Calculated properties

RPBE//r2SCAN+rVV10 predicts that the etch step (*Si)2(*SiF)Si• + ClF3(g) → (*Si)2(*SiF)SiF + ClF2(g) (the dangling bond taking F from ClF3) on (2×1)-reconstructed Si(100) carrying one F on every dimer atom (A = 1.18 nm² per surface cell) (remark: not checked against measurements) has an E_ads before reaction (negative = bound) of 0.12 eV.
r2SCAN+rVV10 gives the ligand transfer F* + Si(CH3)4 → CH3* + SiF(CH3)3, which hands CH3 to a top Si atom (originally bonded to 3 O and 1 F) on α-cristobalite SiO2(101) with an F coverage of 4.9 nm⁻² (A = 1.63 nm² per surface cell) (remark: not checked against measurements) an E_ads before reaction (negative = bound) of -0.35 eV, a ΔEr from isolated reactants to desorbed products of -0.27 eV, a reaction energy before product desorption, relative to the separated reactants of -0.63 eV and an energy of the desorbed gaseous product relative to its adsorbed state of 0.37 eV.
rev-vdW-DF2//r2SCAN+rVV10 predicts that the etch step (*Ge)(*GeH)(*Si)SiH + HCl(g) → (*GeH)(*Si)SiHCl + *GeH (HCl breaking the Si-Ge back bond) on Si0.5Ge0.5(100)-(2×1):H (one H per dimer atom) (silicon atom with starting bonds of 1.49 Å to hydrogen, 2.36 Å to silicon and 2.40 and 2.45 Å to germanium, losing the 2.40 Å bond, 1.22 nm² simulation cell) (remark: not checked against measurements; one random arrangement of the alloy) has an adsorption energy E_ads before reaction (negative = exothermic) of -0.20 eV and a reaction energy from separated reactants to product of -0.04 eV.